Simulation summary

Formula  Symmetry  Theory  Result
Y2Sc3InN6  Cm  DFT (PBE)  average distance from Sc to its 6 nearest neighbors 2.303 Å; average distance from Y to its 6 nearest neighbors 2.380 Å
YSc2InGa2N6  Cm, No. 8  DFT (r2SCAN)  average distance from Sc to its 6 nearest neighbors 2.262 Å; average distance from Y to its 6 nearest neighbors 2.331 Å
Lu2ScTaO7  Ama2, No. 40  DFT (PBEsol)  average distance from Sc to its 6 nearest neighbors 2.174 Å
YScAl3N5  Cm, No. 8  DFT (PBEsol)  average distance from Sc to its 6 nearest neighbors 2.227 Å; average distance from Al to its 6 nearest neighbors 2.147 Å
ScAl2InN4  Cm  DFT (PBE)  average distance from Sc to its 6 nearest neighbors 2.222 Å; average distance from Al to its 6 nearest neighbors 2.139 Å
thortveitite-type scandium pyrosilicate  -  DFT-LDA  average distance from Sc to its 6 nearest neighbors 2.097 Å
ScGa3In2N6  Pm  DFT (PBEsol)  average distance from Sc to its 6 nearest neighbors 2.222 Å; average distance from Ga to its 6 nearest neighbors 2.174 Å